DFT results

MnGaGe (P4/nmm), -2% isotropic strain within the (001) plane; PBEsol+DMFT; maximum long-time d-shell magnetic moment in the paramagnetic phase 1.834 μ_B; largest unscreened (instantaneous) d-shell local moment 2.516 μ_B
NbMo₂O₆ (P4₂/mnm), -1.5% isotropic strain within the (100) plane; PBEsol+DMFT; maximum long-time d-shell magnetic moment in the paramagnetic phase 0.323 μ_B; largest unscreened (instantaneous) d-shell local moment 1.672 μ_B; mass enhancement m*/m 1.446
SrPdBr6 (R-3m); PBEsol+DMFT; maximum long-time d-shell magnetic moment in the paramagnetic phase 0.000 μ_B; largest unscreened (instantaneous) d-shell local moment 0.991 μ_B
Fe₂PtGa₃ (P4/mmm); PBEsol+DMFT; maximum long-time d-shell magnetic moment in the paramagnetic phase 0.424 μ_B; largest unscreened (instantaneous) d-shell local moment 1.756 μ_B; mass enhancement m*/m 1.528
InCuFe₂S₄ (I4̄2m), same cell size and shape as InCuFe₂Se₄; PBEsol+DMFT; maximum long-time d-shell magnetic moment in the paramagnetic phase 3.337 μ_B; largest unscreened (instantaneous) d-shell local moment 3.409 μ_B
Co₃Ga (Pm3̄m), -2% isotropic strain within the (001) plane; PBEsol+DMFT; maximum long-time d-shell magnetic moment in the paramagnetic phase 0.724 μ_B; largest unscreened (instantaneous) d-shell local moment 1.558 μ_B; mass enhancement m*/m 2.214
Mo₃VS₈ (P6̄m2), +0.75% isotropic strain within the (0001) plane; PBEsol+DMFT; maximum long-time d-shell magnetic moment in the paramagnetic phase 0.496 μ_B; largest unscreened (instantaneous) d-shell local moment 1.817 μ_B; mass enhancement m*/m 1.471
MnFe4Co2Pt (I4/mmm); PBEsol+DMFT; maximum long-time d-shell magnetic moment in the paramagnetic phase 2.970 μ_B; largest unscreened (instantaneous) d-shell local moment 3.305 μ_B
CrV₂NbN₄ (C2/m); PBEsol+DMFT; maximum long-time d-shell magnetic moment in the paramagnetic phase 2.133 μ_B; largest unscreened (instantaneous) d-shell local moment 2.571 μ_B
CoAl6Ge2 (P-62m), P-62m order with 50% unlike pairs; PBEsol+DMFT; maximum long-time d-shell magnetic moment in the paramagnetic phase 0.002 μ_B; largest unscreened (instantaneous) d-shell local moment 1.301 μ_B; mass enhancement m*/m 1.040
Ta₅Ti₃ (Im3̄m); PBEsol+DMFT; maximum long-time d-shell magnetic moment in the paramagnetic phase 0.275 μ_B; largest unscreened (instantaneous) d-shell local moment 1.634 μ_B; mass enhancement m*/m 1.117
ZrCrSi4C6 (Pmm2), -1% uniaxial strain along [001]; PBEsol+DMFT; maximum long-time d-shell magnetic moment in the paramagnetic phase 0.826 μ_B; largest unscreened (instantaneous) d-shell local moment 2.053 μ_B; mass enhancement m*/m 1.760
Hf₄Mo (R3̄m), same cell size and shape as Ta₄Mo; PBEsol+DMFT; maximum long-time d-shell magnetic moment in the paramagnetic phase 0.093 μ_B; largest unscreened (instantaneous) d-shell local moment 1.683 μ_B; mass enhancement m*/m 1.018
VCo4Ga3 (I4/mmm); PBEsol+DMFT; maximum long-time d-shell magnetic moment in the paramagnetic phase 0.380 μ_B; largest unscreened (instantaneous) d-shell local moment 1.783 μ_B; mass enhancement m*/m 1.692
MnFe₂Al₃ (Cmmm), P = 2 GPa; PBEsol+DMFT; maximum long-time d-shell magnetic moment in the paramagnetic phase 2.406 μ_B; largest unscreened (instantaneous) d-shell local moment 2.798 μ_B
VBr₃ (C2/m); PBEsol+DMFT; maximum long-time d-shell magnetic moment in the paramagnetic phase 2.068 μ_B; largest unscreened (instantaneous) d-shell local moment 2.323 μ_B